Task: estimate the RPBE//r2SCAN+rVV10 result for the removal of one surface atom as CuCl(g) on Cl adsorbed on clean Cu(110), coverage 8.4 nm⁻² (simulation cell with a 0.72 nm² cross-section parallel to the surface) (remark: not checked against measurements; an upper bound).
Answer: E_removal (easiest site found, any ligands from the surface) 1.62 eV

Q: What does r2SCAN+rVV10 give for the removal of one surface atom as SiBr(g) on Si(110):H, one H on each top Si atom, after substituting Br for 7.2 H per nm² (simulation cell with a 1.25 nm² cross-section parallel to the surface) (remark: not checked against measurements; a rebuilt layer, which a real surface needn't reach; an upper bound)?
A: The E_removal (easiest site found, any ligands from the surface) is 5.61 eV.